Computed values

I6Nb2O5W (space group No. 5) / r2SCAN+D4 / formation energy: -1.54 eV per atom
Al2KO6Sb (space group No. 1) / DFT-r2SCAN / formation energy: -2.54 eV per atom
Ba2Fe3Ge4Ru (space group No. 5) / DFT-r2SCAN / formation energy: -0.24 eV per atom
Fe6Ni3O15Te (space group No. 146) / r2SCAN+U / formation energy: -1.52 eV per atom
Bi2IrTe5 (space group No. 2) / r2SCAN+rVV10 / formation energy: -0.24 eV per atom
O7RuTa2 (space group No. 62) / r2SCAN+rVV10 / formation energy: -2.52 eV per atom
LaNbO3 (space group No. 61) / DFT-r2SCAN / formation energy: -3.23 eV per atom
AlLu2Ni9 (space group No. 65) / DFT-r2SCAN / formation energy: -0.40 eV per atom
CaVO2 (space group R-3m) / r2SCANh / formation energy: -2.86 eV per atom
CuHfO3 (space group No. 194) / DFT-r2SCAN / formation energy: -2.27 eV per atom
Ba2S5Y2 (space group No. 11) / DFT-r2SCAN / formation energy: -2.45 eV per atom
Au2F3Ta (space group No. 1) / DFT-r2SCAN / formation energy: -2.05 eV per atom